Simulation summary

formula & symmetry & functional & result \\
\hline
trigonal Co4Fe3Pt3 & #156 & DFT (PBEsol) & mean atomic volume 12.4 A^3/atom \\
monoclinic HfSi8Ta2Ti & #3 & rSCAN & D(E) averaged from about 0.4 eV below to about 0.4 eV above E_F 0.257 states/eV per atom \\
monoclinic KRbS5 & #8 & HSE06 hybrid DFT & calculated electronic band gap 2.34 eV \\
tetragonal Co2MgSn & #123 & DFT (PBEsol) & elastic constant C13 120.4 GPa; elastic constant C33 187.1 GPa; elastic constant C44 99.43 GPa; Voigt-Reuss-Hill Poisson ratio ν_VRH 0.277; longitudinal sound velocity v_l (polycrystalline) 5.563 km s⁻¹; speed of sound (shear waves, polycrystal) 3.092 km s⁻¹ \\